First-principles data

At the r2SCAN+rVV10 level, the reaction Ga-O-H* + Ti(OMe)4 → Ga-O-Ti(OMe)3* + MeOH (next cycle's ligand exchange; following O-H* + GaMe3 → O-GaMe2* + CH4 and then O-GaMe2* + H2O → O-GaMe(OH)* + CH4 and then O-GaMe(OH)* + H2O → O-Ga(OH)2* + CH4; the grafted Ga is bonded to one O and one OH of the surface) on α-cristobalite SiO2(101) with 4.9 single silanols per nm² (1.63 nm² cell) (remark: the reference surface relaxed to a lower form; the starting fragment isn't quite the equation's) shows an energy of the slab's highest occupied state with respect to vacuum after reaction and desorption of any gaseous byproduct of -6.37 eV, a post-reaction slab LUMO (vs. vacuum, any volatile product removed) of -2.24 eV and a Δμ_z per cell (z outward, surface after the step minus surface before, any gaseous product removed) of 0.54 e Å.